{"compound": "orthorhombic Pb5STe4", "space_group": "Imm2, No. 44", "method": "DFT (PBEsol)", "average volume per atom [Å^3/atom]": 32.3}
{"compound": "monoclinic Ta2V4FeIr", "space_group": "Pm, No. 6", "method": "DFT (PBEsol)", "density of states within about 0.2 eV of the Fermi energy [states/eV per atom]": 0.705}
{"compound": "MnPt4Ni4", "space_group": "I4/mmm", "method": "PET-OMat-S (machine-learned potential)", "remark": "without LO-TO splitting", "top zone-centre optical mode [cm⁻¹]": 239}
{"compound": "monoclinic C16H11BrO", "space_group": "P21/c, No. 14", "system": "at 3 GPa", "method": "rVV10", "remark": "doubtful: the cell isn't fully relaxed", "reciprocal of the direction-averaged inverse hole effective mass [m_e]": 2.872}
{"compound": "tetragonal Zn7CuO8", "space_group": "P4/mmm, No. 123", "method": "DFT (PBEsol)", "density of states within about 0.4 eV of the Fermi energy [states/eV per atom]": 0.133, "spin polarisation in the vicinity of the Fermi level [%]": -11.56, "maximum atom-resolved spin moment [μ_B]": 0.277}
{"compound": "Ca2Ni3CuSnSi", "space_group": "P3m1", "system": "on the lattice of Ca2Ni3CuSiGe", "method": "DFT (PBEsol)", "density of states within about 0.2 eV of the Fermi energy [states/eV per atom]": 0.530, "VRH shear modulus G [GPa]": 41.11, "Young's modulus E in the Hill approximation [GPa]": 106.5, "stiffness matrix element C11 [GPa]": 206.7, "stiffness matrix element C12 [GPa]": 87.51, "stiffness matrix element C13 [GPa]": 40.15}
{"compound": "tetragonal CaInAlSe4", "space_group": "I-4, No. 82", "system": "+2% equibiaxial strain in (100), other strain components zero", "method": "DFT-LDA", "remark": "doubtful", "reciprocal of the direction-averaged inverse hole effective mass [m_e]": 1.319}
{"compound": "Nb6Co7 μ phase", "system": "ε_[0001] = -2%, uniaxial", "method": "DFT (PBEsol)", "density of states within about 0.4 eV of the Fermi energy [states/eV per atom]": 1.212, "spin polarisation in the vicinity of the Fermi level [%]": -4.24, "maximum atom-resolved spin moment [μ_B]": 0.849, "energy difference ΔE with respect to the unstrained lattice [meV/atom]": 5.732, "uniaxial tensile stress (negative in compression) [GPa]": -6.838}